Within ωB97M-V//ωB97X-D3(BJ), gaseous TiF4(py) (name: tetrafluoro(pyridine)titanium) (remark: not checked against measurements) is found to have a vertical ionisation energy (VIE) of 10.49 eV, an adiabatic ionisation potential (AIP) for forming the cation as weakly bound fragments of 9.78 eV, an electron affinity at the fixed neutral geometry of 0.46 eV, an AEA to a weakly bound anionic complex of fragments of 1.31 eV and a vertical detachment energy (VDE) of the anion as a loosely bound fragment complex of 3.17 eV.
gaseous N2O (name: nitrous oxide) was studied in r2SCAN-D4//ωB97X-D3(BJ) (remark: this method's mean absolute error is over its lab check's limit), where its vertical ionisation energy (VIE) equals 12.84 eV.
gaseous CH2FCH2 (name: 2-fluoroethyl radical) was studied in B2GP-PLYP-D3(BJ)//ωB97X-D3(BJ) (remark: not checked against measurements), where its vertical ionisation energy (VIE) equals 9.21 eV, its ionization energy (adiabatic, cation rearranged) equals 7.70 eV, its electron affinity at the fixed neutral geometry equals 0.00 eV, its AEA to a weakly bound anionic complex of fragments equals 1.83 eV and its vertical detachment energy (VDE) of the anion as a loosely bound fragment complex equals 3.88 eV.
Within B2GP-PLYP-D3(BJ)//ωB97X-D3(BJ), gaseous Y(EtCp)3 (name: tris(ethylcyclopentadienyl)yttrium) (remark: not checked against measurements) is found to have a vertical ionisation energy (VIE) of 6.76 eV and an adiabatic ionization energy of 6.73 eV.
gaseous Zn(allyl)Cl (name: (allyl)chlorozinc) was studied in B2GP-PLYP-D3(BJ)//ωB97X-D3(BJ) (remark: not checked against measurements), where its vertical ionisation energy (VIE) equals 9.08 eV, its adiabatic ionization energy equals 8.57 eV, its electron affinity (adiabatic) equals 0.45 eV and its vertical detachment energy of the anion equals 1.47 eV.
gaseous Ta(SH)4 (name: tetrakis(sulfanyl)tantalum) was studied in ωB97M-V//ωB97X-D3(BJ) (remark: not checked against measurements), where its vertical ionisation energy (VIE) equals 7.42 eV, its adiabatic ionization energy equals 6.94 eV and its electron affinity at the fixed neutral geometry equals 1.28 eV.
Within ωB97M-V//ωB97X-D3(BJ), gaseous Ga(SiCl3)Cl2 (name: dichloro(trichlorosilyl)gallium) (remark: not checked against measurements) is found to have a vertical ionisation energy (VIE) of 10.56 eV, an adiabatic ionization energy of 9.78 eV, an electron affinity at the fixed neutral geometry of 0.90 eV, an electron affinity (adiabatic) of 2.08 eV and a vertical detachment energy of the anion of 3.21 eV.
gaseous HfOI (name: iodooxohafnium) was studied in CCSD(T)//ωB97X-D3(BJ) (remark: not checked against measurements), where its vertical ionisation energy (VIE) equals 7.43 eV, its adiabatic ionization energy equals 7.42 eV and its electron affinity (adiabatic) equals 2.20 eV.
Within r2SCAN-D4//ωB97X-D3(BJ), gaseous NiO(OH) (name: hydroxooxonickel) (remark: not checked against measurements) is found to have a vertical ionisation energy (VIE) of 10.46 eV, an electron affinity at the fixed neutral geometry of 2.68 eV, an electron affinity (adiabatic) of 2.72 eV and a vertical detachment energy of the anion of 2.79 eV.
Within r2SCAN-D4//ωB97X-D3(BJ), gaseous NiCl2(PH3) (name: dichloro(phosphine)nickel) (remark: not checked against measurements) is found to have a vertical ionisation energy (VIE) of 9.12 eV, an adiabatic ionization energy of 8.72 eV, an electron affinity at the fixed neutral geometry of 2.15 eV, an electron affinity (adiabatic) of 2.44 eV and a vertical detachment energy of the anion of 2.68 eV.
gaseous RuMe(CO)2 (name: dicarbonyl(methyl)ruthenium) was studied in r2SCAN-D4//ωB97X-D3(BJ) (remark: not checked against measurements), where its vertical ionisation energy (VIE) equals 8.80 eV, its adiabatic ionization energy equals 7.21 eV, its electron affinity at the fixed neutral geometry equals 1.68 eV, its electron affinity (adiabatic) equals 1.98 eV and its vertical detachment energy of the anion equals 2.16 eV.
Within CCSD(T)//ωB97X-D3(BJ), gaseous ZrCl3(NH2) (name: amidotrichlorozirconium) (remark: not checked against measurements) is found to have a vertical ionisation energy (VIE) of 10.51 eV, an adiabatic ionization energy of 9.79 eV, an electron affinity at the fixed neutral geometry of 0.47 eV, an electron affinity (adiabatic) of 1.01 eV and a vertical detachment energy of the anion of 1.57 eV.
Within r2SCAN-D4//ωB97X-D3(BJ), gaseous Sn(OtBu)4 (name: tetrakis(tert-butoxo)tin) (remark: not checked against measurements) is found to have a vertical ionisation energy (VIE) of 8.33 eV, an ionization energy (adiabatic, cation rearranged) of 8.02 eV, an electron affinity (adiabatic) of 1.12 eV and a vertical detachment energy of the anion of 2.32 eV.
gaseous CrO2HEt (name: ethylhydridodioxochromium) was studied in r2SCAN-D4//ωB97X-D3(BJ) (remark: not checked against measurements; the double hybrid and the other functionals disagree), where its vertical ionisation energy (VIE) equals 10.38 eV, its ionization energy (adiabatic, cation rearranged) equals 7.20 eV, its electron affinity at the fixed neutral geometry equals 0.60 eV, its adiabatic electron affinity (AEA) for forming the rearranged anion equals 2.36 eV and its vertical detachment energy of the rearranged anion equals 2.90 eV.
Within CCSD(T)//ωB97X-D3(BJ), gaseous TaHF (name: fluorohydridotantalum) (remark: not checked against measurements; a ground state's spin is unsure) is found to have a vertical ionisation energy (VIE) of 7.85 eV, an adiabatic ionization energy of 7.56 eV, an electron affinity at the fixed neutral geometry of 1.13 eV and an electron affinity (adiabatic) of 1.21 eV.
gaseous GeEtCl2 (name: dichloro(ethyl)germanium) was studied in r2SCAN-D4//ωB97X-D3(BJ) (remark: not checked against measurements), where its vertical ionisation energy (VIE) equals 8.51 eV, its adiabatic ionization energy equals 7.60 eV, its electron affinity at the fixed neutral geometry equals 1.84 eV, its electron affinity (adiabatic) equals 2.71 eV and its vertical detachment energy of the anion equals 3.20 eV.